Simulation summary

DFT-PBEsol predicts that BiAlPAs [#25] has a mean Fermi velocity of 5.526 10⁵ m/s. DFT-r2SCAN predicts that InSnTe2 [P4/mmm] (-1% biaxial strain in the (001) plane) has a mean Fermi velocity of 6.329 10⁵ m/s, an energy relative to the unstrained cell of 1.591 meV/atom and a mean in-plane stress, positive in tension of -0.612 GPa. WC gives rock-salt HoN a mean Fermi velocity of 0.877 10⁵ m/s and a largest spin moment on one atom of 3.977 μB. When HoN (Fm-3m) is measured, the ordered moment is 8.9 μB (rock salt, for Ho). SCAN predicts that CuI2 [P4/mmm] has a mean Fermi velocity of 6.532 10⁵ m/s. PW91 gives Cu3Au-type PtCu3 (remark: doubtful) a mean Fermi velocity of 5.612 10⁵ m/s. LDA+SOC gives ZrSe2 [#225] a mean Fermi velocity of 3.218 10⁵ m/s. PBE+D4 predicts that ordered Hg0.75Zn0.25 [#139] (remark: doubtful) has a mean Fermi velocity of 11.89 10⁵ m/s. DFT-PBEsol gives AuAg2Bi [#187] (remark: doubtful) a mean Fermi velocity of 9.516 10⁵ m/s. DFT-r2SCAN gives ordered In0.5Ga0.5Te [#12] (remark: doubtful) a mean Fermi velocity of 8.422 10⁵ m/s. DFT-PBEsol gives RuSi [#225] a mean Fermi velocity of 3.181 10⁵ m/s and an energy relative to the P213 structure of 703.9 meV/atom. DFT-r2SCAN predicts that In [Pm-3m] (remark: doubtful) has a mean Fermi velocity of 13.75 10⁵ m/s. rev-vdW-DF2 gives ordered Zr0.5Ti0.5Ge [#166] (uniaxially strained by -1.6% along [0001]) (remark: doubtful) a mean Fermi velocity of 3.887 10⁵ m/s.